First-principles data

InAlAsSb (Pmm2) | PET-MAD-S 1.6 (machine-learned potential) | E_f -0.33 eV atom⁻¹
BaSrMn₂O₆ (P6̄m2, hexagonal), 1/1 superlattice | DFT (PBE) | E_f -2.25 eV atom⁻¹
Ta2NbN3 (P-62m) | DFT (PBEsol) | E_f -1.37 eV atom⁻¹
CrFeCN (P3m1, trigonal), 4/4 superlattice | BLYP (remark: doubtful: it includes the strain energy of another functional's geometry) | E_f -0.09 eV atom⁻¹
Zr2TaTiSi4 (Pm), 2 + 2 superlattice | DFT (PBEsol) | E_f -0.84 eV atom⁻¹
AlInMnNi (P4/mmm, tetragonal), 2/2 superlattice | PET-OMat-S (machine-learned potential) | E_f -0.19 eV atom⁻¹
FeMnB₂ (Pmc2₁, orthorhombic) | DFT (PBEsol) | E_f -0.49 eV atom⁻¹
KNaLi2Cl2I2 (R3m), 1 + 1 superlattice | r2SCAN+D3(BJ) (remark: doubtful: it includes the strain energy of another functional's geometry) | E_f -1.86 eV atom⁻¹
BaCaZrNbO₆ (Cm, monoclinic), 1/1 superlattice | DFT (PBEsol) | E_f -3.12 eV atom⁻¹
MoWSi₂C₄ (P3m1, trigonal), 2/2 superlattice | MACE-MPA-0 (machine-learned potential) | E_f 0.15 eV atom⁻¹
calcite-type ScBO₃ | MACE-MPA-0 (machine-learned potential) | E_f -3.18 eV atom⁻¹
MgSeO (R3m, rhombohedral) | DFT (PBEsol) | E_f -1.18 eV atom⁻¹
InGaPSb (P3m1, trigonal) | DFT (PBEsol) | E_f -0.04 eV atom⁻¹
BaNiPdAs₂ (P2/m, monoclinic), 2/2 superlattice | DFT (PBE) | E_f -0.70 eV atom⁻¹
CoNiAgCuSn₄ (P2/m, monoclinic), 1/1 superlattice | DFT (PBEsol) | E_f -0.11 eV atom⁻¹
LaBiTe₂F₂ (P3m1, trigonal), 1/1 superlattice | rSCAN | E_f -2.01 eV atom⁻¹
Li2Mg2BiAs (P21/m), 4 + 4 superlattice | DFT (PBE) (remark: doubtful: it includes the strain energy of another functional's geometry) | E_f -0.51 eV atom⁻¹
PdAuBi₈ (C222, orthorhombic) | MACE-MPA-0 (machine-learned potential) | E_f -0.07 eV atom⁻¹
PdFeCoNi (Pmmm, orthorhombic) | MACE-MPA-0 (machine-learned potential) | E_f -0.01 eV atom⁻¹
La₂MnCoSiGe (Pm, monoclinic), 2/2 superlattice | BLYP (remark: doubtful: it includes the strain energy of another functional's geometry) | E_f -0.39 eV atom⁻¹
CdZnSeS (P3m1, trigonal) | MACE-MPA-0+D3(BJ) (machine-learned potential) | E_f -0.65 eV atom⁻¹
NaAgO (Pmmm), 1 + 1 superlattice | PBEsol+D3(BJ) (remark: doubtful: it includes the strain energy of another functional's geometry) | E_f -0.71 eV atom⁻¹
KLaHfSnO₆ (P4mm, tetragonal), 1/1 superlattice | DFT (PBEsol) | E_f -2.83 eV atom⁻¹
In₂AlGaO₆ (R3, rhombohedral), 2/2 superlattice | DFT (PBE) | E_f -1.94 eV atom⁻¹
CuAgAl2Se4 (I-4), 1 + 1 superlattice | DFT-LDA (remark: doubtful: it includes the strain energy of another functional's geometry) | E_f -0.57 eV atom⁻¹
Cd2MgZnO4 (P-4m2), 2 + 2 superlattice | DFT (PBEsol) | E_f -1.51 eV atom⁻¹
LaScLu₂O₆ (P3m1, trigonal), 2/2 superlattice | MACE-MPA-0 (machine-learned potential) | E_f -3.60 eV atom⁻¹
Be₂IBr₃ (Cm, monoclinic) | rev-vdW-DF2 | E_f -1.15 eV atom⁻¹
Pt₃PdSi₂Ge₂ (Pm, monoclinic), 1/1 superlattice | PET-OMat-S (machine-learned potential) | E_f -0.54 eV atom⁻¹
InLiO (P4/mmm) | TPSS (remark: doubtful: it includes the strain energy of another functional's geometry) | E_f -1.15 eV atom⁻¹
Ta₃Nb₃C₂N₄ (Pmm2, orthorhombic), 2/2 superlattice | DFT (PBEsol) | E_f -1.02 eV atom⁻¹
B3 AlAs | PET-OMAD-S (machine-learned potential) | E_f -0.43 eV atom⁻¹ [expt.: formation enthalpy = -116.3 kJ/mol (298.15 K)]